Computed values

Crystal; Space group; Theory; Result
MgTi2O5; Cmc21, #36; r2SCAN; "average Mg vibrational frequency ωav 341 1/cm; average Ti vibrational frequency ωav 311 1/cm; average O vibrational frequency ωav 443 1/cm"
CaCN2; R-3m; r2SCAN; "average Ca vibrational frequency ωav 213 1/cm; average C vibrational frequency ωav 857 1/cm; average N vibrational frequency ωav 564 1/cm"
LiAuS; Fddd, #70; r2SCAN; "average Li vibrational frequency ωav 256 1/cm; average Au vibrational frequency ωav 70 1/cm; average S vibrational frequency ωav 256 1/cm"
K2V3O8; P4bm, #100; r2SCAN+U; "average K vibrational frequency ωav 102 1/cm; average V vibrational frequency ωav 392 1/cm; average O vibrational frequency ωav 422 1/cm"
CsCN5; P21/c; r2SCAN; "average Cs vibrational frequency ωav 56 1/cm; average C vibrational frequency ωav 937 1/cm; average N vibrational frequency ωav 687 1/cm"
Mg6SnO8; Fm-3m; r2SCAN; "average Mg vibrational frequency ωav 320 1/cm; average Sn vibrational frequency ωav 239 1/cm; average O vibrational frequency ωav 444 1/cm"
TaZn2; P63/mmc, #194; r2SCAN; "average Ta vibrational frequency ωav 126 1/cm; average Zn vibrational frequency ωav 184 1/cm"
As2S5; C2/c, #15; r2SCAN+rVV10; "average As vibrational frequency ωav 163 1/cm; average S vibrational frequency ωav 226 1/cm"
FeScTeO6; P42nm, #102; r2SCAN+U; "average Fe vibrational frequency ωav 239 1/cm; average Sc vibrational frequency ωav 284 1/cm; average Te vibrational frequency ωav 256 1/cm; average O vibrational frequency ωav 459 1/cm"
ZnMn2F6; P42/mnm; r2SCAN+U; "average Zn vibrational frequency ωav 187 1/cm; average Mn vibrational frequency ωav 201 1/cm; average F vibrational frequency ωav 269 1/cm"
CuMgVO4; Cmcm, #63; r2SCAN; "average Cu vibrational frequency ωav 106 1/cm; average Mg vibrational frequency ωav 293 1/cm; average V vibrational frequency ωav 394 1/cm; average O vibrational frequency ωav 440 1/cm"
CaPd2As2; I4/mmm; r2SCAN; "average Ca vibrational frequency ωav 139 1/cm; average Pd vibrational frequency ωav 91 1/cm; average As vibrational frequency ωav 160 1/cm"
half-Heusler MgPtSb; F-43m; r2SCAN; "average Mg vibrational frequency ωav 234 1/cm; average Pt vibrational frequency ωav 91 1/cm; average Sb vibrational frequency ωav 131 1/cm"
GeSiTe3; P-31m, #162; r2SCAN+rVV10; "average Ge vibrational frequency ωav 109 1/cm; average Si vibrational frequency ωav 323 1/cm; average Te vibrational frequency ωav 95 1/cm"
ReO3F; P2/c, #13; r2SCAN+rVV10; "average Re vibrational frequency ωav 198 1/cm; average O vibrational frequency ωav 504 1/cm; average F vibrational frequency ωav 331 1/cm"
CsEuAsS3; P21/c, #14; r2SCAN+rVV10; "average Cs vibrational frequency ωav 61 1/cm; average Eu vibrational frequency ωav 78 1/cm; average As vibrational frequency ωav 169 1/cm; average S vibrational frequency ωav 205 1/cm"